[PET-OMat-S (machine-learned potential)] Cd3MgSe2Te2 (#156): isotropic shear modulus μ (Hill approximation) = 13.80 GPa, aggregate Young's modulus Y (VRH) = 37.03 GPa, C11 = 58.58 GPa, C12 = 32.08 GPa, C13 = 26.01 GPa, C33 = 66.30 GPa